{"formula": "H-saturated Si(100)-2×1 (two H per dimer, one on each Si)", "case": "reaction Si-H* + SiH2(NMe2)2 → Si-SiH2(NMe2)* + HNMe2 (ligand exchange on a hydrogen-ended surface), 1.18 nm² cell", "xc": "HSE06-D3(BJ)//r2SCAN+rVV10 with a ωB97M-V cluster correction", "remark": "not checked against measurements", "pre-reaction adsorption energy (negative = energetically favorable) [eV]": -0.63, "overall reaction energy ΔE (isolated reactants → isolated products) [eV]": 0.24}
{"formula": "amorphous In-Zn oxide (In:Zn = 5:1)", "case": "O atom (bonded to 4 In; 3.88 Å from the defect) at interstitial H (charge +1; as a hydroxyl; nearest metals Zn at 2.5 Å, In at 2.6 Å, In at 2.6 Å, In at 3.0 Å and Zn at 3.2 Å)", "xc": "HSE06 on r2SCAN geometries", "remark": "such values missed their lab check; a learned potential made the glass", "C_Q (e²qQ/h) of ¹⁷O [MHz]": 3.60}
{"formula": "beta-Si3N4", "sg": "P63/m", "case": "Tc dopant on a Si site (TcSi), net spin 2 μB at charge +1 and 1 μB at charge 0", "xc": "DD-r2SCAN", "remark": "such values missed their lab check", "Franck–Condon relaxation energy in charge state +1 after a vertical transition from charge state 0 [eV]": 0.62, "Huang–Rhys factor on the q = +1 potential energy surface, starting from the q = 0 structure": 9.4, "ħΩ (charge +1, +1/0 configuration coordinate) [meV]": 53, "Franck–Condon relaxation energy in charge state 0 after a vertical transition from charge state +1 [eV]": 0.62, "Huang–Rhys factor on the q = 0 potential energy surface, starting from the q = +1 structure": 9.5, "ħΩ (charge 0, +1/0 configuration coordinate) [meV]": 53}
{"formula": "F⁻-induced Sc–O bond scission in the Sc2O3 model cluster ScF2(H2O)-OSc(OH)2(H2O) in water", "case": "3 further explicit waters, etchant at 1 mol/L, a path on which the metal first binds the new group", "xc": "ωB97M-V/SMD//B3LYP-D4", "remark": "this method missed its lab check; the metal has fewer neighbors than in many solids, so may react far more easily than its film; the metal may hold too few waters; ωB97M-V's barriers on metals are below measured ones; forms with a further bridge, which can be much lower, were left out", "gas-phase electronic energy component of the Gibbs free energy of activation at 25 °C [kJ/mol]": -31.3, "continuum solvation term of the activation Gibbs energy ΔG‡ at 25 °C [kJ/mol]": 92.2, "ΔZPE‡ at 25 °C [kJ/mol]": -13.6, "thermal enthalpy correction to ΔG‡ (excluding ZPE) at 25 °C [kJ/mol]": -6.7, "activation entropy term −TΔS‡ at 25 °C [kJ/mol]": 12.6}
{"formula": "rutile GeO2", "case": "As–N defect pair (AsGe–NO), charge +1, spin 1/2, about Cs symmetry, nucleus: N with 1 As at 1.88 Å and 2 Ge at 1.93 to 1.97 Å, part of the defect and with the most spin", "xc": "HSE06 hybrid DFT", "¹⁴N A-tensor eigenvalue of smallest magnitude [MHz]": -6.72, "intermediate-magnitude principal value of the ¹⁴N hyperfine tensor [MHz]": -7.59, "¹⁴N HFC tensor principal value of greatest magnitude [MHz]": 120, "core-polarization correction to the ¹⁴N Fermi-contact hyperfine coupling [MHz]": -43.7}
{"formula": "monoclinic ZrO2", "sg": "P21/c", "case": "Os on Zr's site, charge -3, spin 1/2, about C1 symmetry, nucleus: Zr with 7 O at 2.05 to 2.36 Å, 3.65 Å from the atom with the most spin", "xc": "r2SCAN on HSE06 geometries", "remark": "hardly checked against measurements for such a metal; this charge is never the stable one; the isotropic part lacks core polarization; in a test radical the isotropic part was over 25% off the all-electron value", "⁹¹Zr dipolar hyperfine term T (A∥ = a_iso + 2T) [MHz]": -0.69}
{"formula": "amorphous HfO2 surface with 6.7 nm⁻² OH, modified by OH→Cl replacement at 3.3 nm⁻²", "case": "recoil ejection of HfCl2 from the surface, kick along the outward normal to the group HfCl2 as a whole with ligands that it shared with its neighbours, which has 5 Hf-O and 2 Cl-Hf bonds to the surface and whose Hf lies 3.39 Å below the highest atom, 1.19 nm² cell at 0 K", "xc": "r2SCAN meta-GGA", "remark": "a learned potential made the glass", "average net atomic charge (Bader) per O atom bonded to it before the recoil is applied [e]": -1.32}
{"formula": "zinc-blende SiGe", "sg": "F-43m", "case": "Ir on Si's site, an ordered alloy, charge 0, spin 1/2, about C3v symmetry", "xc": "DD-PBE0 on HSE06 geometries", "total spin population on the Ge atoms [electrons]": 0.43, "total spin population on the Ir atoms [electrons]": 0.27, "total spin population on the Si atoms [electrons]": 0.30}
{"formula": "Ga vacancy (V_Ga) near the heterojunction of pseudomorphic Al0.25Ga0.75N with GaN(0001)", "case": "6.1 Å into the Al0.25Ga0.75N from interface 2, the N face, (000-1), of GaN against Al0.25Ga0.75N, at a site bonded to 4 N, Fermi level at the VBM of GaN, against α-Ga", "xc": "r2SCAN meta-GGA", "remark": "one site in one model; the defect moves or rebonds away from this site; includes a wider rearrangement of the stack; not converged with the cell's size; not checked against measurements", "formation energy for a defect charge of +4 [eV]": 8.09, "formation energy for a defect charge of +3 [eV]": 7.56}
{"formula": "amorphous multicomponent oxide with In, Ga and Zn cations in a mole ratio of 3:1:2", "case": "O atom (bonded to 2 In, 1 Ga and 1 Zn; 2.82 Å from the defect) at interstitial H (charge -1; as a hydroxyl; nearest metals Ga at 2.3 Å, Zn at 2.5 Å, In at 2.6 Å, In at 2.8 Å and Zn at 2.8 Å)", "xc": "HSE06 on r2SCAN geometries", "remark": "such values missed their lab check; a learned potential made the glass; it may ionize in a larger cell; metals trap two of the electrons, and in HSE06 such forms are almost never as stable as charge +1", "C_Q (e²qQ/h) of ¹⁷O [MHz]": -1.16}
{"formula": "amorphous ternary oxide containing indium and gallium in a mole ratio of 1 to 2", "case": "O atom (bonded to 1 In and 2 Ga at 1.83 to 2.08 Å), defect-free, quenched sample 6", "xc": "HSE06 on r2SCAN geometries", "remark": "such values missed their lab check; a learned potential made the glass", "C_Q (e²qQ/h) of ¹⁷O [MHz]": 6.00}
{"formula": "bilayer of GaSe-type Ga2SeTe (Te-Ga-Ga-Se from the bottom) on SnSe2 in AbC BccB stacking", "case": "sites lettered from the bottom, anions in capitals, strained to a common lattice", "xc": "HSE06-D3(BJ) on r2SCAN+rVV10 geometries", "remark": "not checked against measurements", "change in electrostatic potential from the bottom vacuum to the top vacuum [mV]": -211.0}
{"formula": "Rh atom dissolved interstitially in amorphous GeO2", "case": "charge +1, mean over cells", "xc": "PBEsol on r2SCAN geometries", "remark": "not checked against measurements; a learned potential made the glass", "effective migration barrier over 10 Å, measured from the lowest site [eV]": 1.68}
{"formula": "amorphous ternary oxide containing gallium and zinc in a mole ratio of 1 to 2", "case": "Zn atom (bonded to 4 O at 1.89 to 2.12 Å), defect-free, quenched sample 7", "xc": "r2SCAN meta-GGA", "remark": "such values missed their lab check; a learned potential made the glass", "electric quadrupole interaction constant C_Q(⁶⁷Zn) [MHz]": 21.1, "asymmetry parameter η of the electric field gradient tensor": 0.61}
{"formula": "amorphous As2Se3", "case": "one N2 molecule", "xc": "transition-state theory on rev-vdW-DF2 on r2SCAN+rVV10 geometries", "remark": "not checked against measurements; a learned potential made the glass; uncertain by an order of magnitude or more; a real film may be far more permeable; in some cells one of the path's saddles is unconfirmed, so the barrier may be too low, or a lower path may be missing, or the top is approximate, as no saddle converged, or what the saddle joins is unconfirmed, or the barrier is only a lower bound for its path", "log10 of the permeability coefficient in mol/(m·s·Pa) at infinite dilution and 25 °C, median over 5 simulation cells": -27.6, "log10 of the permeability coefficient in mol/(m·s·Pa) at infinite dilution and 200 °C, median over 5 simulation cells": -22.7, "log10 of the permeability coefficient in mol/(m·s·Pa) at infinite dilution and 400 °C, median over 5 simulation cells": -20.2}
{"formula": "germanium (100)-(2×1) surface whose dimers each carry one OH and one H, with OH always on the same side of the row", "case": "etch step (*Ge)2(*GeH)Ge(OH) + HF(g) → (*Ge)2GeF(OH) + *GeH2 (HF breaking the Ge-Ge dimer bond), at the Ge that starts bonded to O at 1.80, Ge at 2.44, Ge at 2.45 and Ge at 2.51 Å, whose 2.51 Å bond breaks, 1.28 nm² cell", "xc": "r2SCAN+rVV10", "Δμ_⊥ per cell (initial surface → TS, outward positive) [e Å]": -0.10, "Hirshfeld (stockholder) charge of the reacting fluorine atom in the activated complex [e]": -0.16, "Hirshfeld (stockholder) charge of the reacting hydrogen atom in the activated complex [e]": 0.08, "outward dipole moment of the cell with the products adsorbed, relative to the unreacted surface [e Å]": -0.06}